{"formula": "BeHgZnS3(1 0 0) slab", "sg": "Imm2", "case": "7.4 Å slab", "xc": "r2SCAN+SOC", "electron affinity [eV]": 3.99}
{"formula": "Sr2Ir3CuGa4", "sg": "P-4m2", "xc": "r2SCAN+SOC", "density of states within about 0.4 eV of the Fermi level [states/eV per atom]": 0.441}
{"formula": "Mn3Ge", "sg": "Pm-3n", "xc": "r²SCAN", "remark": "doubtful", "volume [Å³ per atom]": 14.9}
{"formula": "RuPtNi2Al2(1 1 0) slab", "sg": "P4mm", "case": "9.9 Å slab", "xc": "r2SCAN-L", "density of states within about 0.2 eV of the Fermi level [states/eV per atom]": 0.871}
{"formula": "Bi3InSb2Te9", "sg": "Cm", "xc": "HSE06+D3(BJ)", "calculated band gap [eV]": 0.54}
{"formula": "Ca2In3", "sg": "Fdd2", "case": "Pb substituting for In (site 1 of 2), 1 in 18", "xc": "HSE06", "substitution energy [eV]": -0.03}
{"formula": "Ta3W3Mo2", "sg": "Amm2", "case": "Bi substituting for Ta (Bi_{Ta}) (next to 2 Mo, 2 Ta and 4 W), 1-in-12 replacement", "xc": "r2SCAN+SOC", "density of states within about 0.4 eV of the Fermi level [states/eV per atom]": 0.544}
{"formula": "chalcopyrite AgGaS2", "measured": "band gap 2.7 eV", "xc": "r2SCANh", "calculated widest gap near the Fermi level [eV]": 2.203, "calculated gap between filled and empty levels [eV]": 2.203}
{"formula": "YNpSb2", "sg": "P4/mmm", "case": "Zr substituting for Np (Zr_{Np}), 1-in-8 replacement", "xc": "PBEsol", "lattice constant a [Å]": 4.310, "lattice constant c [Å]": 6.083, "mean distance from the doped site to its 6 nearest neighbours [Å]": 2.978, "change in volume per atom [%]": -1.020}
{"formula": "Pt3S4Te2", "sg": "C2/m", "case": "P substituting for Te (P_{Te}), 1-in-6 replacement", "xc": "rVV10", "density of states within about 0.4 eV of the Fermi level [states/eV per atom]": 0.271}
{"formula": "TiWCu(1 0 0) slab", "sg": "P4/nmm", "case": "7.8 Å slab", "xc": "LDA", "remark": "doubtful: it includes the strain energy of another functional's geometry", "surface energy [J/m²]": 3.07}
{"formula": "Nb2MnSi2", "sg": "P4/mbm", "case": "Al substituting for Si, 1 in 12", "xc": "PBEsol", "remark": "not the ground state", "substitution energy [eV]": 1.13}